Simulation summary

one Sn atom on free-standing single-layer 1H-MoS₂ with a lone substitutional Nb on one Mo position, as adsorbed
functional: r²SCAN+rVV10
remark: this method missed its lab check
distance from the sheet's mid-plane: 3.56 Å

AlPdLi₂ (No. 216), orientation-averaged, single crystal, diffuse surface scattering (p = 0)
functional: r²SCAN + spin-orbit coupling + a Boltzmann size-effect model
remark: not checked against measurements; its bulk resistivity comes from a calculation that missed its lab check
thin-film resistivity at 295 K (5 nm thick): 15.3 μΩ cm
thin-film resistivity at 295 K (10 nm thick): 11.5 μΩ cm
thin-film resistivity at 295 K (20 nm thick): 9.47 μΩ cm
thin-film resistivity at 295 K (50 nm thick): 8.26 μΩ cm

excess Al atom in non-crystalline Ta₃₆Si₁₄N₅₀, optimized from starting points in the largest free-volume pockets, avg. over sites
functional: RPBE on r²SCAN geometries
remark: not checked against measurements; a learned potential made the glass; the glass settled further at some sites
solution energy (against bulk Al): -0.29 eV

OsSi (No. 221), Os excess of 0.2 at.%
functional: RPBE + transition-state theory with r²SCAN vibrations
remark: the same calculation in r2SCAN missed its lab check on diffusion in compounds; a lower path may exist
Arrhenius activation energy at 300 °C of the net-transport (not tracer) diffusivity of Si: 1.88 eV
log10 of the net-transport (not tracer) diffusivity of Si in cm²/s at 100 °C: -28.9
log10 of the net-transport (not tracer) diffusivity of Si in cm²/s at 300 °C: -20.1
log10 of the net-transport (not tracer) diffusivity of Si in cm²/s at 400 °C: -17.6